Calculated properties

rev-vdW-DF2 predicts that Mo(N(CH3)2)4 adsorbed on Mo(321) precovered with 6.6 CO per nm² (1.67 nm² cell) (remark: the layer rearranges into a higher form than its reference, and a lower one may exist) has a minimum Mo(ads)-Mo(surf) bond distance of 2.70 Å, a shortest adsorbate-to-substrate N–Mo bond distance of 2.14 Å, a d_max(Mo-N) within the adsorbate of 2.13 Å and a d_max(C-N) within the adsorbate of 1.48 Å.

rev-vdW-DF2 gives MoO2Cl2 on the Si-terminated tetragonal MoSi2(112) surface at an initial H coverage of 7.3 atoms/nm² (periodic surface cell of 1.24 square nanometres) (remark: the surface itself rearranges; the layer rearranges into a higher form than its reference, and a lower one may exist; an adsorbed state may be short-lived; it may split as it lands) a minimum Mo(ads)-Mo(surf) bond distance of 3.18 Å, a shortest adsorbate-to-substrate Cl–Si bond distance of 2.21 Å, a shortest adsorbate-to-substrate O–Mo bond distance of 2.19 Å and a d_max(Mo-Cl) within the adsorbate of 2.64 Å.